DFT results

Q: What does r2SCAN give for a (110) slab of Cr2C (dichromium carbide) (Pnnm, #58) (Cr-terminated, with Cr and 2 C beneath)?
A: The out-of-plane displacement of outer chromium atoms (positive away from the slab centre) is 0.04 Å.

Task: estimate the r2SCAN result for the (11-20) surface of Sc4PdAgZn2 (R-3m) (ending in Sc4PdAgZn2 over Sc4PdAgZn2).
Answer: E_surf 1.33 J m⁻²

Q: What does r²SCAN+rVV10 with HSE06 band edges give for Si_{Al} in AgMg2AlTe4 (I-42m, #121)?
A: The unpaired electron number in the q = +1 state is 0.00, the unpaired electron number in the q = 0 state is 1 and the unpaired electron number in the q = -1 state is 0.00.

Task: estimate the HSE06 result for the C_{B}–Si_{B} complex in c-boron nitride.
Answer: (2+/0) CTL above the VBM 3.76 eV and (2+/0) CTL below the CBM 2.03 eV